Calculated properties

AgCu2PSe4 [I-42m], temperature: 600, carriers: holes, doping: 19
functional: DFT (r2SCAN)
second-best-axis μ_p at 600 K computed with AMSET: 35 cm²/Vs
Fröhlich scattering fraction for holes in the impurity-free crystal at 600 K: 83 %
intrinsic hole–polar-phonon scattering rate at 600 K: 53.5 per ps
hole mobility at p = 10¹⁹ cm⁻³ and 600 K (AMSET): 26 cm²/Vs
AMSET-predicted p-type electrical conductivity at a carrier density of 10¹⁹ cm⁻³ and T = 600 K: 41 S/cm
doping-optimised p-type AMSET power factor along the most favourable axis at 600 K: 37.4 μW/(cm K²)

orthorhombic calcium hafnium oxide [Pnma], gap: G0W0, wavelength: 589, thickness: 500
functional: an independent-particle absorption spectrum (r2SCAN, shifted to G0W0's gap)
theoretical offset of the absorption edge above E_g: 0.12 eV
optical constant n at 589 nm: 1.93
birefringence (λ = 589 nm): 0.015

4H-InN [P63mc], gap: HSE06, wavelength: 212, period: 110, width: 33, height: 165
functional: Meep, on r2SCAN
WGP extinction ratio at 212 nm: 38.7 dB
transmission of the wire grid at 212 nm: 29 %

MnCoSi4 [C2/m]
functional: DFT (r2SCAN)
compression modulus: 189 GPa

CdCu2O4Pt [Cmmm]
functional: r2SCAN+U
mass per unit volume: 8.25 g/cm^3
decomposition energy ΔE_d (compound minus competing phases): 17 meV atom⁻¹

AgAlMg2S4 [I-42m]
functional: DD-RSH-CAM with spin-orbit coupling
theoretical bandgap: 4.45 eV

CsErO2 [Pbca]
functional: r2SCAN+rVV10
remark: 4f moments left out
total magnetic moment per atom: 0.00 μB per atom

Be13LiLuPt3 [P3m1]
functional: DFT (r2SCAN)
G-modulus: 125 GPa
tensile modulus: 292 GPa

AuBiCaPb2S5 [Cm]
functional: rev-vdW-DF2
V/N: 25.3 Å³ per atom

Y4BiMgSe4 [I4/m], (310) surface
functional: r2SCAN+rVV10
work function: 2.82 eV

Mg11NiO12 [P4/mmm]
functional: r2SCAN+U
mass per unit volume: 3.86 g/cm^3
decomposition energy ΔE_d (compound minus competing phases): 2 meV atom⁻¹

Cs2Ge2O3Se2 [P-43m]
functional: hybrid DFT (HSE06)
theoretical bandgap: 3.53 eV